DFT-r2SCAN gives a neutral V$_{\mathrm{Ag}}$ center in tetragonal NaAg$_2$PS$_4$ (I$\bar{4}$2m, no. 121) (32-atom cell) a calculated widest gap near the Fermi level of 2.200 eV and a calculated gap between filled and empty levels of 0.000 eV.
DFT-PBEsol gives orthorhombic Hf$_5$TiCuTe$_2$ (Amm2, no. 38) an energy of formation of -0.39 eV per atom.
DFT-PBEsol gives an Au$_{\mathrm{Zn}}$ center (next to 4 Se) in tetragonal HgZnSeTe (P$\bar{4}$m2, no. 115) (1 in 8) (remark: doubtful) a net spin moment of the cell of 0.276 μB and a largest spin moment on one atom of 0.053 μB.
r²SCAN+D3(BJ) predicts that a neutral S vacancy (site 2 of 4) in TaNb2MoS8 (Pmm2) (24-atom cell) has a density of states within about 0.4 eV of the Fermi level of 0.407 states/eV per atom.
DFT-r2SCAN predicts that the (101) surface plane of tetragonal ordered NiGa$_{0.8}$Al$_{0.2}$ (P4/mmm, no. 123) (8.5 Å film) has a mean distance to the nearest neighbour of 2.420 Å, a distance between the film's outermost nuclei of 7.753 Å and a shortest distance between two atoms of 2.353 Å.
HSEsol predicts that a (110)-oriented film of Y$_5$RuCu$_4$ (about 7 Å thick) has a density of states within about 0.2 eV of the Fermi level of 0.609 states/eV per atom.
BLYP gives a La$_{\mathrm{Ba}}$ center in cubic Ba$_2$WInO$_6$ (Fm$\bar{3}$m, no. 225) (1 in 8) (remark: doubtful: it includes the strain energy of another functional's geometry) a substitution energy of 0.63 eV.
DFT-PBEsol gives a Ca$_{\mathrm{Mg}}$ center (14-fold site) in tetragonal Mg$_3$Ag$_4$Al (I4/mmm, no. 139) (1 in 15) a density of states within about 0.4 eV of the Fermi level of 0.258 states/eV per atom.
DFT-PBEsol gives triclinic V$_4$O$_2$HF$_7$ (P1, no. 1) a transverse speed of sound in a polycrystal of 3.251 km/s and an elastic Debye temperature of 479.4 K.
HSEsol predicts that a Hg$_{\mathrm{Au}}$ center in tetragonal Au$_2$Cu (I4/mmm, no. 139) (1 in 18) has a density of states within about 0.4 eV of the Fermi level of 0.215 states/eV per atom.
DFT-HSE06 predicts that an Ag$_{\mathrm{Mg}}$ center (13-fold site) in rhombohedral Mg$_2$Hf$_2$Pt$_3$ (R3m, no. 160) (1 in 8) (remark: doubtful) has a density of states within about 0.4 eV of the Fermi level of 0.307 states/eV per atom.
vdW-DF3-opt1 gives a Sn$_{\mathrm{Be}}$ center in zinc-blende beryllium selenide (1 in 16) (remark: doubtful: it includes the strain energy of another functional's geometry) a substitution energy of 3.49 eV.